Formula; Space group; Case; Functional; Remark; Result
monoclinic HfO2; P21/c; La on Hf's site next to Lu on Hf's site, charge -1, spin 1/2, about C1 symmetry, nucleus: La with 7 O at 2.24 to 2.45 Å, part of the defect, 2.3 Å from the atom with the most spin; DD-PBE0 on HSE06 geometries; this charge is never the stable one; net spin on the atom (in its Voronoi cell) 0.033 electrons
3C-SiC; -; Pt_Si defect, 3C polytype, charge +1, spin 1/2, about C1 symmetry, nucleus: Si with 4 C at 1.88 Å, 3.1 Å from the atom with the most spin; HSE06 hybrid DFT; -; "net spin on the atom (in its Voronoi cell) 0.007 electrons; net s spin on the atom (in its PAW sphere) -0.002 electrons; net p spin on the atom (in its PAW sphere) -0.004 electrons; net d spin on the atom (in its PAW sphere) 0.006 electrons"